Formula & Space group & Functional & E_vac − E_VBM [eV] \\
\hline
Rb₂W₂O₃(O₂)₄·3H₂O(011̄) surface & #2 & r2SCAN & 5.69 \\